DFT results

orthorhombic K2Ni4TeSe3 (Amm2, orthorhombic) | SevenNet-0 (machine-learned potential) (remark: doubtful: it relaxed to a cell whose proportions differ from the given one's by over 8%) | VRH shear modulus G 9.17 GPa | VRH Young's modulus 24.63 GPa | maximum phonon frequency at Γ (simulation cell) 289.1 1/cm | Voigt-Reuss-Hill Poisson ratio ν_VRH 0.343 | longitudinal sound speed in the polycrystalline material 2.759 km/s | polycrystalline transverse sound velocity 1.349 km/s